First-principles data

According to ωB97M-V/SMD//B3LYP-D4, the third intermediate in the aqueous cleavage of the Ti-O bond of Ti(OH)F2-OTi(OH)3 (a cluster model of TiO2) by H2O2 (keeping its O-O bond) (3 further explicit waters, etchant at 1 mol/L, a path on which the metal first binds the new group; at this point: with the bond whole and a new group other than water on the metal) has a Wiberg index of the scissile Ti–O bond to the leaving group of 0.68, a q_IAO(central Ti) of 1.54 e and a charge of the departing O atom in the intrinsic atomic orbital basis of -0.70 e.
According to ωB97M-V/SMD//B3LYP-D4, transition state 3 in the aqueous-phase Ti–O scission of the TiO₂ model cluster Ti(OH)₂F-OTi(OH)₃ by H₃PO₄ (3 further explicit waters, etchant at 1 mol/L, a path on which the metal first binds the new group; at this point: Ti-O breaks) (remark: the vibrations don't confirm a saddle) has a Wiberg index of the scissile Ti–O bond to the leaving group of 0.04, a q_IAO(central Ti) of 1.56 e and a charge of the departing O atom in the intrinsic atomic orbital basis of -0.73 e.